Computed values

| Compound | Symmetry | Case | Functional | Remark | Result |
|---|---|---|---|---|---|
| aluminum nitride | - | Znᵢ center, q = +2, defect density 1×10²⁰ cm⁻³, without phonon-carrier scattering, orientational average | r²SCAN + T-matrix and Boltzmann transport | this method missed its lab check on dopants that give free carriers; the defect's scattering is probably a little low | 300 K lattice thermal conductivity with phonon MFPs boundary-limited to 20 nm 25.8 W/(m K); 300 K lattice thermal conductivity with phonon MFPs boundary-limited to 100 nm 49.7 W/(m K); 300 K lattice thermal conductivity with phonon MFPs boundary-limited to 1000 nm 75.8 W/(m K) |
| wurtzite GaN | P63mc | interstitial Mg, charge +2, no free-carrier scattering, averaged over directions | PBEsol (partly with r²SCAN force constants) + T-matrix and Boltzmann transport | the same calculation in r2SCAN missed its lab check on dopants that give free carriers; the defect's scattering is probably a little low | lattice thermal conductivity κL (300 K, 1e17 defects/cm³) 224 W/(m K); lattice thermal conductivity κL (300 K, 1e18 defects/cm³) 220 W/(m K); kL (300 K, defect conc. 1e19 cm⁻³) 190 W/(m K); κL at room temperature with 1 × 10²⁰ defects/cm³ 115 W/(m K); κL at room temperature with 1 × 10²¹ defects/cm³ 53.2 W/(m K) |
| 4H-silicon carbide | - | Mg_Si center, polytype 4H, cubic (k) Si site, charge state -2, N_def = 1E20 cm^-3, carrier scattering of phonons omitted | PBEsol (partly with r²SCAN force constants) + T-matrix and Boltzmann transport | the same calculation in r2SCAN missed its lab check on dopants that give free carriers; the defect's scattering is probably a little low | κL (⊥ c, 300 K) 304 W/(m K); κL ∥ c at room temperature 263 W/(m K) |
| corundum-type gallium(III) oxide | - | F_O center, defect charge +1, concentration 1e20 cm⁻³, carrier-phonon scattering not included | r²SCAN + T-matrix and Boltzmann transport | this method missed its lab check on dopants that give free carriers; the defect's scattering is probably a little low | κL (⊥ c, 300 K) 15.5 W/(m K); κL ∥ c at room temperature 16.4 W/(m K) |
| indium nitride | - | F_N center, q = +2, defect density 1×10²⁰ cm⁻³, without phonon-carrier scattering, orientational average | PBEsol (partly with r²SCAN force constants) + T-matrix and Boltzmann transport | the same calculation in r2SCAN missed its lab check on dopants that give free carriers; the defect's scattering is probably a little low; the host's gap nearly or wholly closes in this functional | LTC at room temperature with the defect modelled solely by changes in interatomic force constants 53.5 W/(m K) |
| monoclinic hafnia | P2₁/c | vacant O lattice site, orientation-averaged, oxygen site of coordination number 4, charge state +2, defects at 1E20/cm3, phonon scattering by carriers ignored | r²SCAN + T-matrix and Boltzmann transport | this method missed its lab check on dopants that give free carriers; the defect's scattering is probably a little low; the host's anharmonic force constants fit less well than usual; a lower structure may have been missed; this charge state may not be the stable one | 300 K lattice thermal conductivity with phonon MFPs boundary-limited to 20 nm 4.55 W/(m K); 300 K lattice thermal conductivity with phonon MFPs boundary-limited to 100 nm 6.71 W/(m K); 300 K lattice thermal conductivity with phonon MFPs boundary-limited to 1000 nm 9.22 W/(m K) |
| indium phosphide | - | C_P center, q = -1, no scattering by free electrons or holes | HSE06 (partly with r²SCAN force constants) + T-matrix and Boltzmann transport | the same calculation in r2SCAN missed its lab check on dopants that give free carriers; the defect's scattering is probably a little low | lattice thermal conductivity κL (300 K, 1e17 defects/cm³) 71.7 W/(m K); lattice thermal conductivity κL (300 K, 1e18 defects/cm³) 71.1 W/(m K); kL (300 K, defect conc. 1e19 cm⁻³) 66.5 W/(m K); κL at room temperature with 1 × 10²⁰ defects/cm³ 46.1 W/(m K); κL at room temperature with 1 × 10²¹ defects/cm³ 21.9 W/(m K) |
| diamond (carbon) | - | Mgᵢ center, electrically neutral, 1x10^20 defects/cc | PBEsol (partly with r²SCAN force constants) + T-matrix and Boltzmann transport | the same calculation in r2SCAN missed its lab check; from a small supercell, whose images affect the defect strongly | lattice thermal conductivity at room temperature with defect scattering from force-constant changes only (defect mass neglected) 523 W/(m K) |